With PBEsol, we obtain for Al_Pd-V_Pd pair in cubic PdAl (P213) (remark: not checked against measurements) an Eb (energy released on pairing) for Pd vacancy and Al on Pd's site of 0.09 eV.
With RPBE//rev-vdW-DF2, we obtain for the reaction CH2CC* + O* → CHCC* + OH* on the Ru(0001) surface (remark: not checked against measurements) a surface reaction energy ΔE, each adsorbate in its own cell of 0.79 eV.